DFT results

InScLa₂O₆ (P2₁/c), +3.38% shear strain between [010] and [001]; PBE0; theoretical smallest direct gap: 5.753 eV
InAl3NAs3 (Cm), +2% biaxial strain in the (001) plane; HSE06@PBE; theoretical smallest direct gap: 1.067 eV